Computed values

Compound & Case & Theory & Result \\
\hline
the product complex of the gas-phase ligand exchange MoO2Cl2 + Al(N(CH3)2)3 → MoO2(N(CH3)2)Cl + Al(N(CH3)2)2Cl & singlet & ωB97X-D3(BJ) & entropy difference ΔS vs. free reactants (298 K, 1 bar) -196.1 J/(mol K); r(Mo–N) for the extra bond linking the two reactants 2.23 Å; MBO(Mo–N) for the additional bond between reactants 1 and 2 0.52; r(O–Al) for the extra bond linking the two reactants 1.80 Å; MBO(O–Al) for the additional bond between reactants 1 and 2 0.81; Hirshfeld fragment charge (first reactant) -0.31 e \\
reactant complex of the gas-phase reaction Ru(chd)(CO)2 + Si(NH2)4 → RuH(NHSi(NH2)3)(chd)(CO)2 & singlet; second reactant: a molecular model of an amino group; surface modeled: silicon nitride; chd: 1,3-cyclohexadiene & ωB97X-D3(BJ) & entropy difference ΔS vs. free reactants (298 K, 1 bar) -183.9 J/(mol K); Hirshfeld fragment charge (first reactant) -0.16 e \\
pre-reactive complex in the gas-phase reaction of AlCl3 with HN(CH3)2 forming Al(N(CH3)2)Cl2 and HCl & singlet state & ωB97X-D3(BJ) & entropy difference ΔS vs. free reactants (298 K, 1 bar) -166.7 J/(mol K); Hirshfeld fragment charge (first reactant) -0.35 e \\
reactant complex of the gas-phase oxidative addition Rh(C2H4)Cp + HCl → RhH(C2H4)CpCl & singlet state & ωB97X-D3(BJ) & entropy difference ΔS vs. free reactants (298 K, 1 bar) -130.1 J/(mol K); Hirshfeld fragment charge (first reactant) -0.17 e \\